First-principles data

| Formula | Symmetry | Case | Functional | Result |
|---|---|---|---|---|
| CrZrSbO$_6$ | No. 102 | at T = 600 K | r²SCAN+U | phonon thermal conductivity along the a axis 7.5 W/(m·K); lattice thermal conductivity κ$_l$ in the b direction 7.5 W/(m·K); lattice thermal conductivity κ$_l$ in the c direction 8.1 W/(m·K) |
| NiFeTeO$_6$ | No. 102 | at T = 600 K | r²SCAN+U | phonon thermal conductivity along the a axis 5.7 W/(m·K); lattice thermal conductivity κ$_l$ in the b direction 5.7 W/(m·K); lattice thermal conductivity κ$_l$ in the c direction 6.6 W/(m·K) |
| Cu$_2$B$_2$SeS$_3$ | No. 5 | at T = 600 K | DFT (r2SCAN) | κ$_L$ 4.1 W/(m·K); κ$_L$ (isotopically pure) 4.1 W/(m·K); phonon thermal conductivity for a grain size of 100 nm 2.4 W/(m·K); lattice thermal diffusivity 1.5 mm²/s; isochoric volumetric heat capacity 2.64 MJ/(m³ K); heat-capacity-weighted anharmonic linewidth (% of frequency) 3.6 |
| AgMg(CO$_3$)$_2$ | No. 2 | at T = 300 K | DFT (r2SCAN) | κ$_L$ 6.5 W/(m·K); κ$_L$ (isotopically pure) 6.6 W/(m·K); phonon thermal conductivity for a grain size of 100 nm 4.8 W/(m·K); lattice thermal diffusivity 2.6 mm²/s; isochoric volumetric heat capacity 2.50 MJ/(m³ K); heat-capacity-weighted anharmonic linewidth (% of frequency) 1.6 |
| CsICl2 | R-3m | at 300 K | r²SCAN+rVV10 | κ$_L$ 0.72 W/(m·K); κ$_L$ (isotopically pure) 0.73 W/(m·K); phonon thermal conductivity for a grain size of 100 nm 0.65 W/(m·K); lattice thermal diffusivity 0.61 mm²/s; isochoric volumetric heat capacity 1.17 MJ/(m³ K); heat-capacity-weighted anharmonic linewidth (% of frequency) 7.1 |
| NbS$_2$Cl$_2$ | No. 12 | at T = 300 K | r²SCAN+rVV10 | κ$_L$ 6.8 W/(m·K); κ$_L$ (isotopically pure) 6.9 W/(m·K); phonon thermal conductivity for a grain size of 100 nm 4.2 W/(m·K); lattice thermal diffusivity 4.0 mm²/s; isochoric volumetric heat capacity 1.68 MJ/(m³ K); heat-capacity-weighted anharmonic linewidth (% of frequency) 0.93 |
| Fe5O8 | C2/m | at 300 K | r²SCAN+U | phonon thermal conductivity along the a axis 5.2 W/(m·K); lattice thermal conductivity κ$_l$ in the b direction 7.0 W/(m·K); lattice thermal conductivity κ$_l$ in the c direction 7.4 W/(m·K) |
| TiVO$_4$ | No. 12 | at T = 600 K | r²SCAN+U | phonon thermal conductivity along the a axis 4.6 W/(m·K); lattice thermal conductivity κ$_l$ in the b direction 5.6 W/(m·K); lattice thermal conductivity κ$_l$ in the c direction 3.8 W/(m·K) |